Relaxed structures from a DFT study of Te on Si's site at the 90° Shockley partial in Si (Fd-3m)

They can include metastable forms and reference structures, such as a clean host or a free molecule. Learned potentials proposed many of the starting structures, and made any amorphous part.

The defect in the dipole's cell (Si575Te), relaxed in r2SCAN:
576
Lattice="18.8433 -18.9121 -0.0004 21.0148 18.9121 -0.0003 0 0 15.3992" pbc="T T T"
Si 16.467 -12.99 0.048
Si 23.088 -12.989 0.044
Si 18.681 -12.202 0.04
Si 25.26 -12.154 0.036
Si 11.947 -9.817 0.034
Si 14.188 -9.03 -0.001
Si 9.706 -5.786 0.047
Si 30.735 6.063 0.02
Si 26.248 9.062 -0.001
Si 28.487 9.863 0.031
Si 15.169 12.172 0.037
Si 21.754 12.212 0.04
Si 17.346 12.996 0.042
Si 23.969 13 0.049
Si 21.019 -16.15 0.103
Si 16.585 -15.35 0.092
Si 7.473 -6.65 0.052
Si 9.696 -3.37 0.068
Si 31.783 -2.869 0.13
Si 5.068 -2.746 0.109
Si 35.395 2.752 0.117
Si 8.649 2.899 0.128
Te 30.708 3.358 0.111
Si 4.349 3.57 0.102
Si 33.008 6.705 0.05
Si 17.253 15.345 0.098
Si 23.873 15.359 0.094
Si 19.427 16.161 0.102
Si 37.969 -0.392 0.186
Si 2.489 0.404 0.194
Si 35.716 0.396 0.249
Si 4.744 -0.391 0.261
Si 31.326 -0.584 0.547
Si 9.092 0.621 0.532
Si 11.36 0.63 1.422
Si 29.059 -0.585 1.47
Si 15.74 -0.394 1.688
Si 24.659 0.395 1.696
Si 26.372 -5.919 1.844
Si 26.432 -3.58 1.805
Si 13.148 -3.471 1.822
Si 19.894 -3.542 1.825
Si 28.646 -2.878 1.79
Si 15.448 -2.74 1.816
Si 22.128 -2.738 1.815
Si 22.4 -0.389 1.755
Si 18 0.396 1.75
Si 18.276 2.745 1.812
Si 24.922 2.745 1.829
Si 11.776 2.911 1.782
Si 13.989 3.598 1.799
Si 20.51 3.551 1.825
Si 14.052 5.936 1.84
Si 15.303 -9.832 1.931
Si 21.951 -9.842 1.917
Si 28.522 -9.795 1.863
Si 17.533 -9.051 1.918
Si 24.146 -9.034 1.906
Si 30.738 -6.782 1.86
Si 17.56 -6.689 1.874
Si 24.165 -6.69 1.864
Si 13.087 -5.851 1.879
Si 19.792 -5.9 1.865
Si 27.197 3.489 1.867
Si 20.625 5.91 1.864
Si 27.326 5.866 1.875
Si 16.257 6.706 1.862
Si 22.857 6.702 1.875
Si 9.688 6.801 1.858
Si 16.28 9.049 1.905
Si 22.894 9.065 1.917
Si 11.905 9.813 1.863
Si 25.125 9.85 1.93
Si 18.477 9.853 1.916
Si 17.717 -16.144 2.029
Si 19.908 -15.347 2.021
Si 13.113 -13.002 1.997
Si 19.794 -12.992 1.972
Si 15.338 -12.202 1.968
Si 21.99 -12.196 1.963
Si 10.818 -9.02 1.963
Si 10.828 -6.616 1.961
Si 32.917 -5.974 1.967
Si 6.317 -5.883 1.983
Si 32.861 -3.641 2.043
Si 6.245 -3.511 2.021
Si 35.007 -2.78 2.037
Si 8.466 -2.648 2.03
Si 5.444 2.77 2.038
Si 7.571 3.663 2.04
Si 7.51 5.994 1.967
Si 29.58 6.652 1.985
Si 29.606 9.054 1.961
Si 18.443 12.207 1.963
Si 25.105 12.22 1.968
Si 20.64 13.003 1.971
Si 20.538 15.359 2.021
Si 22.735 16.152 2.027
Si 1.42 -0.399 2.113
Si 39.029 0.408 2.112
Si 34.287 3.546 2.058
Si 34.673 -0.439 2.194
Si 5.81 0.423 2.211
Si 32.187 2.567 2.3
Si 8.088 -0.31 2.391
Si 32.396 0.244 2.423
Si 12.373 -0.303 3.417
Si 28.021 0.318 3.442
Si 25.731 -0.395 3.605
Si 14.665 0.407 3.587
Si 29.644 -3.746 3.736
Si 16.548 -3.538 3.748
Si 23.198 -3.529 3.743
Si 18.808 -2.751 3.746
Si 25.419 -2.739 3.722
Si 12.024 -2.645 3.739
Si 19.073 -0.4 3.682
Si 21.324 0.407 3.686
Si 28.387 2.656 3.741
Si 14.993 2.75 3.716
Si 17.214 3.541 3.74
Si 10.774 3.76 3.732
Si 18.645 -9.839 3.848
Si 25.227 -9.823 3.835
Si 20.858 -9.046 3.837
Si 27.423 -9.049 3.79
Si 14.198 -6.666 3.808
Si 20.885 -6.688 3.795
Si 27.424 -6.73 3.772
Si 29.642 -6.05 3.773
Si 16.452 -5.901 3.794
Si 23.098 -5.885 3.785
Si 21.581 2.757 3.753
Si 23.835 3.545 3.76
Si 17.321 5.897 3.782
Si 23.962 5.909 3.793
Si 10.78 6.065 3.771
Si 12.998 6.743 3.769
Si 19.535 6.7 3.794
Si 26.218 6.677 3.81
Si 13.001 9.063 3.79
Si 19.569 9.058 3.836
Si 26.251 9.058 3.849
Si 15.198 9.838 3.834
Si 21.783 9.853 3.847
Si 16.47 -12.988 3.902
Si 23.088 -12.991 3.894
Si 18.682 -12.198 3.891
Si 25.259 -12.157 3.886
Si 11.934 -9.845 3.886
Si 14.173 -9.046 3.851
Si 7.473 -6.648 3.903
Si 9.705 -5.785 3.898
Si 9.696 -3.369 3.918
Si 30.73 5.791 3.898
Si 32.958 6.669 3.91
Si 28.488 9.867 3.888
Si 15.169 12.172 3.886
Si 21.754 12.212 3.891
Si 17.345 12.996 3.897
Si 23.969 12.999 3.9
Si 23.873 15.359 3.945
Si 21.017 -16.151 3.956
Si 16.604 -15.346 3.958
Si 31.774 -2.896 3.987
Si 5.068 -2.747 3.96
Si 37.96 -0.394 4.045
Si 2.489 0.404 4.045
Si 35.416 2.761 3.992
Si 8.649 2.899 3.977
Si 30.73 3.375 3.955
Si 4.348 3.569 3.953
Si 17.251 15.345 3.957
Si 19.425 16.16 3.955
Si 4.744 -0.391 4.112
Si 35.706 0.398 4.107
Si 31.309 -0.624 4.391
Si 9.092 0.62 4.381
Si 29.041 -0.617 5.293
Si 11.359 0.63 5.271
Si 15.739 -0.395 5.537
Si 24.658 0.405 5.549
Si 28.637 -2.9 5.636
Si 22.401 -0.384 5.606
Si 17.999 0.395 5.601
Si 11.774 2.912 5.631
Si 13.986 3.598 5.647
Si 28.522 -9.796 5.713
Si 30.738 -6.784 5.709
Si 17.56 -6.69 5.724
Si 24.163 -6.694 5.714
Si 13.084 -5.854 5.728
Si 19.793 -5.899 5.715
Si 26.367 -5.926 5.693
Si 26.426 -3.589 5.654
Si 13.147 -3.473 5.672
Si 19.897 -3.54 5.674
Si 15.446 -2.741 5.666
Si 22.133 -2.734 5.664
Si 18.271 2.745 5.665
Si 24.96 2.749 5.667
Si 27.264 3.483 5.673
Si 20.503 3.551 5.679
Si 14.051 5.937 5.689
Si 20.625 5.909 5.714
Si 27.334 5.861 5.727
Si 16.256 6.706 5.711
Si 22.859 6.701 5.724
Si 9.688 6.8 5.708
Si 11.904 9.812 5.713
Si 13.101 -13.017 5.838
Si 19.795 -12.992 5.823
Si 15.327 -12.208 5.818
Si 21.99 -12.196 5.813
Si 15.299 -9.837 5.78
Si 21.95 -9.843 5.767
Si 17.53 -9.053 5.767
Si 10.814 -9.024 5.81
Si 24.145 -9.036 5.756
Si 10.827 -6.619 5.81
Si 32.918 -5.983 5.819
Si 6.317 -5.882 5.833
Si 7.511 5.994 5.816
Si 29.593 6.625 5.806
Si 16.28 9.049 5.754
Si 29.61 9.033 5.806
Si 22.895 9.064 5.767
Si 25.127 9.848 5.779
Si 18.476 9.853 5.767
Si 18.443 12.206 5.815
Si 25.106 12.219 5.818
Si 20.639 13.004 5.822
Si 17.724 -16.143 5.89
Si 19.914 -15.346 5.878
Si 32.86 -3.653 5.896
Si 6.245 -3.511 5.872
Si 34.989 -2.76 5.885
Si 8.466 -2.647 5.879
Si 31.972 2.652 5.896
Si 5.446 2.77 5.887
Si 34.191 3.524 5.877
Si 7.573 3.663 5.89
Si 20.537 15.359 5.872
Si 22.735 16.152 5.878
Si 1.421 -0.4 5.964
Si 34.625 -0.412 6.049
Si 39.031 0.408 5.963
Si 5.811 0.423 6.06
Si 8.089 -0.31 6.241
Si 32.34 0.311 6.236
Si 12.371 -0.304 7.266
Si 28.031 0.31 7.285
Si 25.74 -0.394 7.447
Si 14.663 0.406 7.437
Si 19.073 -0.399 7.533
Si 21.326 0.409 7.535
Si 27.425 -9.047 7.64
Si 20.885 -6.689 7.644
Si 27.426 -6.727 7.622
Si 29.644 -6.047 7.623
Si 16.452 -5.902 7.643
Si 23.099 -5.885 7.634
Si 29.648 -3.741 7.587
Si 16.549 -3.539 7.597
Si 23.199 -3.529 7.593
Si 18.809 -2.751 7.595
Si 25.42 -2.739 7.57
Si 12.023 -2.646 7.588
Si 28.388 2.652 7.591
Si 14.987 2.75 7.565
Si 21.598 2.76 7.594
Si 17.204 3.542 7.588
Si 23.86 3.549 7.597
Si 10.774 3.759 7.582
Si 17.319 5.898 7.631
Si 23.966 5.911 7.643
Si 10.781 6.064 7.621
Si 12.998 6.742 7.619
Si 19.533 6.701 7.642
Si 13.002 9.062 7.64
Si 16.464 -12.989 7.749
Si 23.09 -12.99 7.744
Si 18.678 -12.2 7.74
Si 25.261 -12.155 7.735
Si 11.931 -9.85 7.733
Si 18.642 -9.841 7.697
Si 25.229 -9.822 7.685
Si 14.17 -9.048 7.699
Si 20.856 -9.047 7.686
Si 7.475 -6.655 7.75
Si 14.198 -6.667 7.657
Si 9.705 -5.787 7.747
Si 30.72 5.792 7.742
Si 26.221 6.677 7.657
Si 19.568 9.058 7.686
Si 26.253 9.057 7.699
Si 15.199 9.835 7.686
Si 21.782 9.854 7.695
Si 28.492 9.858 7.729
Si 15.17 12.168 7.737
Si 21.753 12.213 7.739
Si 17.342 13.003 7.744
Si 23.969 13 7.748
Si 21.027 -16.15 7.806
Si 16.567 -15.349 7.795
Si 9.695 -3.371 7.767
Si 31.776 -2.881 7.829
Si 5.068 -2.744 7.808
Si 35.368 2.759 7.815
Si 8.65 2.899 7.827
Si 30.723 3.375 7.774
Si 4.355 3.57 7.803
Si 32.95 6.664 7.752
Si 17.243 15.355 7.801
Si 23.873 15.359 7.794
Si 19.42 16.163 7.803
Si 37.952 -0.391 7.89
Si 2.492 0.405 7.894
Si 4.746 -0.389 7.961
Si 35.693 0.402 7.952
Si 31.333 -0.601 8.236
Si 9.092 0.621 8.232
Si 29.06 -0.611 9.139
Si 11.36 0.63 9.122
Si 15.737 -0.395 9.386
Si 17.996 0.396 9.448
Si 24.664 0.403 9.394
Si 26.371 -5.922 9.542
Si 26.431 -3.583 9.503
Si 13.147 -3.472 9.521
Si 19.896 -3.541 9.524
Si 28.645 -2.895 9.488
Si 15.446 -2.741 9.515
Si 22.131 -2.736 9.514
Si 22.403 -0.387 9.453
Si 18.268 2.745 9.507
Si 24.958 2.749 9.515
Si 11.774 2.912 9.482
Si 27.262 3.482 9.519
Si 13.987 3.599 9.5
Si 20.499 3.551 9.514
Si 14.051 5.937 9.54
Si 15.297 -9.838 9.628
Si 21.951 -9.842 9.616
Si 28.522 -9.796 9.563
Si 17.529 -9.054 9.616
Si 24.146 -9.035 9.605
Si 30.738 -6.784 9.559
Si 17.559 -6.691 9.573
Si 24.165 -6.691 9.563
Si 13.085 -5.853 9.577
Si 19.792 -5.9 9.564
Si 20.624 5.91 9.561
Si 27.335 5.862 9.577
Si 16.257 6.705 9.562
Si 22.856 6.704 9.569
Si 9.689 6.8 9.558
Si 16.28 9.049 9.606
Si 22.893 9.067 9.613
Si 11.905 9.812 9.563
Si 18.476 9.855 9.615
Si 25.125 9.851 9.625
Si 17.715 -16.142 9.721
Si 19.908 -15.347 9.717
Si 13.098 -13.017 9.68
Si 19.795 -12.992 9.67
Si 15.324 -12.208 9.666
Si 21.991 -12.196 9.662
Si 10.814 -9.023 9.657
Si 10.827 -6.619 9.659
Si 32.917 -5.979 9.666
Si 6.316 -5.88 9.677
Si 32.857 -3.647 9.74
Si 6.246 -3.509 9.719
Si 34.988 -2.757 9.737
Si 8.467 -2.647 9.728
Si 31.963 2.653 9.732
Si 5.448 2.77 9.738
Si 34.185 3.524 9.727
Si 7.574 3.663 9.741
Si 7.512 5.994 9.666
Si 29.593 6.631 9.651
Si 29.609 9.037 9.655
Si 18.442 12.209 9.661
Si 25.106 12.221 9.666
Si 20.639 13.005 9.67
Si 20.537 15.36 9.719
Si 22.734 16.152 9.726
Si 1.42 -0.399 9.81
Si 39.029 0.41 9.806
Si 34.629 -0.408 9.903
Si 5.813 0.423 9.91
Si 8.091 -0.31 10.091
Si 32.346 0.319 10.099
Si 12.373 -0.303 11.117
Si 28.038 0.307 11.131
Si 25.741 -0.398 11.295
Si 14.665 0.407 11.287
Si 29.647 -3.745 11.438
Si 16.548 -3.539 11.446
Si 23.198 -3.529 11.442
Si 18.807 -2.751 11.443
Si 25.42 -2.741 11.42
Si 12.024 -2.644 11.438
Si 19.071 -0.4 11.379
Si 21.322 0.407 11.38
Si 28.38 2.651 11.437
Si 14.993 2.751 11.415
Si 21.574 2.758 11.433
Si 17.213 3.541 11.439
Si 23.823 3.552 11.423
Si 10.775 3.76 11.434
Si 18.644 -9.84 11.546
Si 25.228 -9.823 11.534
Si 14.173 -9.046 11.548
Si 20.857 -9.046 11.535
Si 27.424 -9.048 11.489
Si 14.198 -6.665 11.506
Si 20.885 -6.689 11.493
Si 27.425 -6.729 11.471
Si 29.644 -6.05 11.473
Si 16.452 -5.901 11.493
Si 23.099 -5.886 11.483
Si 17.32 5.897 11.482
Si 23.958 5.914 11.488
Si 10.781 6.065 11.472
Si 12.998 6.744 11.47
Si 19.535 6.7 11.491
Si 26.214 6.683 11.498
Si 13.001 9.065 11.491
Si 19.569 9.058 11.534
Si 26.249 9.063 11.545
Si 15.198 9.838 11.535
Si 21.783 9.853 11.544
Si 16.584 -15.346 11.636
Si 16.469 -12.987 11.594
Si 23.089 -12.991 11.593
Si 18.682 -12.199 11.588
Si 25.26 -12.156 11.585
Si 11.933 -9.844 11.581
Si 7.472 -6.643 11.595
Si 9.706 -5.784 11.595
Si 9.696 -3.369 11.617
Si 35.391 2.759 11.649
Si 30.714 3.388 11.6
Si 30.723 5.802 11.586
Si 32.956 6.67 11.597
Si 28.485 9.875 11.568
Si 15.169 12.172 11.586
Si 21.754 12.213 11.589
Si 17.344 13.001 11.593
Si 23.969 13 11.597
Si 17.247 15.353 11.648
Si 23.873 15.359 11.642
Si 21.019 -16.151 11.651
Si 31.776 -2.889 11.679
Si 5.069 -2.747 11.658
Si 37.962 -0.392 11.738
Si 2.491 0.404 11.741
Si 8.65 2.899 11.679
Si 4.349 3.569 11.651
Si 19.424 16.162 11.652
Si 4.746 -0.391 11.809
Si 35.708 0.404 11.799
Si 31.326 -0.61 12.084
Si 9.092 0.621 12.082
Si 29.052 -0.622 12.991
Si 11.36 0.63 12.972
Si 15.74 -0.395 13.237
Si 24.655 0.402 13.237
Si 28.639 -2.902 13.338
Si 22.397 -0.385 13.3
Si 18 0.395 13.3
Si 24.905 2.752 13.34
Si 11.776 2.911 13.332
Si 27.175 3.497 13.308
Si 13.989 3.598 13.349
Si 28.522 -9.794 13.413
Si 30.738 -6.78 13.412
Si 17.561 -6.688 13.422
Si 24.163 -6.695 13.413
Si 13.086 -5.851 13.427
Si 19.792 -5.899 13.413
Si 26.368 -5.927 13.391
Si 26.424 -3.592 13.353
Si 13.148 -3.471 13.371
Si 19.895 -3.54 13.372
Si 15.447 -2.74 13.365
Si 22.128 -2.736 13.362
Si 32.105 2.589 13.41
Si 18.276 2.745 13.361
Si 20.509 3.551 13.371
Si 14.052 5.937 13.389
Si 20.625 5.91 13.412
Si 27.317 5.872 13.422
Si 16.257 6.706 13.412
Si 22.857 6.703 13.42
Si 9.688 6.802 13.408
Si 11.905 9.815 13.415
Si 13.112 -13.003 13.522
Si 19.794 -12.993 13.52
Si 15.338 -12.202 13.514
Si 21.99 -12.197 13.512
Si 15.303 -9.831 13.477
Si 21.949 -9.844 13.466
Si 17.533 -9.051 13.466
Si 10.816 -9.02 13.505
Si 24.144 -9.037 13.454
Si 10.828 -6.615 13.508
Si 32.917 -5.976 13.517
Si 6.317 -5.883 13.53
Si 7.511 5.995 13.516
Si 29.569 6.669 13.461
Si 16.28 9.05 13.455
Si 22.894 9.066 13.464
Si 29.6 9.065 13.496
Si 18.478 9.853 13.464
Si 25.125 9.851 13.476
Si 18.444 12.206 13.51
Si 25.105 12.221 13.517
Si 20.64 13.003 13.52
Si 17.715 -16.143 13.572
Si 19.907 -15.347 13.568
Si 32.859 -3.644 13.592
Si 6.246 -3.511 13.571
Si 34.996 -2.765 13.585
Si 8.466 -2.647 13.579
Si 5.444 2.77 13.587
Si 34.251 3.543 13.571
Si 7.571 3.663 13.59
Si 20.539 15.359 13.568
Si 22.736 16.152 13.575
Si 1.424 -0.399 13.659
Si 34.653 -0.416 13.746
Si 39.035 0.41 13.655
Si 5.81 0.423 13.76
Si 8.089 -0.31 13.941
Si 32.373 0.285 13.939
Si 12.373 -0.303 14.966
Si 27.976 0.233 14.986
Si 25.7 -0.436 15.14
Si 14.665 0.406 15.137
Si 19.076 -0.398 15.231
Si 21.329 0.41 15.234
Si 27.425 -9.043 15.34
Si 20.878 -6.696 15.344
Si 27.427 -6.722 15.323
Si 29.646 -6.038 15.325
Si 16.458 -5.894 15.343
Si 23.09 -5.897 15.333
Si 29.652 -3.73 15.292
Si 16.552 -3.534 15.297
Si 23.18 -3.547 15.291
Si 25.396 -2.771 15.27
Si 18.811 -2.748 15.295
Si 12.024 -2.645 15.288
Si 27.979 2.55 15.265
Si 14.993 2.75 15.265
Si 21.592 2.762 15.294
Si 17.214 3.541 15.289
Si 23.849 3.552 15.296
Si 10.774 3.759 15.282
Si 17.321 5.897 15.332
Si 23.958 5.912 15.342
Si 10.78 6.064 15.321
Si 12.998 6.742 15.319
Si 19.535 6.7 15.343
Si 13.002 9.063 15.34
Si 18.641 -9.843 15.396
Si 25.229 -9.82 15.385
Si 20.854 -9.052 15.386
Si 14.206 -6.653 15.356
Si 26.213 6.683 15.355
Si 19.569 9.058 15.385
Si 15.198 9.838 15.385
Si 21.784 9.852 15.396
